First-principles data

formula	symmetry	system	functional	Young's modulus (at small strain) [GPa]
gallium(III) arsenide (GaAs)	F4̄3m	[111] compression with full transverse and shear relaxation	DFT-r2SCAN	140
LN (LiNbO₃)	R3c	LiNbO₃-type phase, stretched in the [0001] direction under uniaxial stress conditions	DFT-r2SCAN	205